Simulation summary

Q: What does DFT (PBEsol) give for Ru_i migration in diamond (C) (path: the lowest for long-range travel, charge 0) (remark: a change of spin could lower the barrier)?
A: The Em is 4.13 eV.

Q: What does hybrid DFT (HSE06) give for vacancy-assisted diffusion of substitutional Al on Zn sites in zincblende ZnS in F-43m (path: the lowest for long-range travel, charge -1) (remark: not checked against measurements)?
A: The Em is 1.55 eV, the pressure derivative of the migration barrier, dE_m/dP is -5.7 Å3, the minimum ∂Em/∂ε_biax over orientations, (001) plane, tensile strain positive is -23 meV/%, the biaxial strain sensitivity of the activation energy for migration, (001) plane, tension positive, signed maximum over orientations is 112 meV/%, the minimum strain derivative of the migration barrier over orientations, uniaxial stress along [110] (tensile strain positive) is -13 meV/% and the upper limit over orientations of the slope of hopping barrier versus tensile strain, uniaxial loading along [110] is 65 meV/%.

Q: What does optB86b-vdW on r2SCAN geometries give for Pd migration by the interstitial mechanism in Ta2AlC in P63/mmc (remark: not checked against measurements)?
A: The migration barrier within the (001) plane is 0.62 eV and the formation energy of the highest transition state for Pd migration, referenced to bulk Pd is 0.94 eV.

Task: estimate the DFT (r2SCAN) result for Ni diffusion via vacancies in NbN in P-6m2 (substitutional on the Nb site, paired with V_Nb) (remark: not checked against measurements; activation energies built on it missed their lab check).
Answer: migration barrier within the (001) plane 2.30 eV, upper limit on the migration energy for diffusion in all three dimensions 3.49 eV and peak energy of the highest impurity–vacancy exchange step, measured from the most strongly bound impurity–vacancy pair 1.26 eV